Calculated properties

Ta on the Sc sublattice at the Σ3 (112)[1-10] symmetric tilt GB of Cu3Au-structured Al<sub>3</sub>Sc (substituting for Sc 3.5 Å from the boundary plane, one solute atom per 1.64 nm²) was studied in r²SCAN (remark: not checked against measurements), where its ΔE<sub>seg</sub> from a substitutional site in bulk Al<sub>3</sub>Sc (negative = attractive) equals -0.38 eV.